Computed values

Q: What does r2SCAN ΔSCF on r2SCAN+rVV10 geometries give for a surface W atom (bonded to 14 W; 2.2 Å below the surface's top heavy atom; one of 16 alike) of bare W(110) (remark: its lab check passed, but had no case like this)?
A: The core-level W 4f7/2 binding energy (from the Fermi level, calibrated to one measured line) is 31.40 eV, the core-level W 4f7/2 binding-energy shift (relative to the substrate's own line) is 0.00 eV, the initial-state part of the W 4f7/2 shift (relative to the substrate's own line) is -0.04 eV and the final-state (screening) part of the W 4f7/2 shift (relative to the substrate's own line) is 0.04 eV.

Q: What does RPBE ΔSCF on r2SCAN+rVV10 geometries give for a C atom (in C10H8Co; bonded to 2 C and Co, and to 2 Ru of the surface; one of 2 alike) of reacted CoCp2 (split into C10H8Co (on Ru) and 2 × H (on Ru)) on bare (110) face of RuAl (areal coverage of 1.00 per square nanometer) (remark: not checked against measurements; other products may be lower)?
A: The core-level C 1s binding-energy shift (relative to C bonded to 4 H in gaseous CH4, after adding the adsorbate-free surface's work function) is -1.81 eV.

Task: estimate the ωB97M-V//ωB97X-D3(BJ) result for gas-phase cleavage of the parent ion SiF2(OH)⁺ into the fragment ion SiF(OH)⁺ and atomic F (remark: not checked against measurements).
Answer: dissociation energy at 0 K 6.11 eV

Task: estimate the RPBE//rev-vdW-DF2 result for CH2NCH2(a) → CH2NCH(a) + H(a) on NiSi(111)-Ni/Si.
Answer: activation barrier from the adsorbed reactant 1.30 eV